Calculated properties

Task: estimate the TM result for tetragonal Au1 C2 Na1 (No. 123).
Answer: volume 17.5 Å³ per atom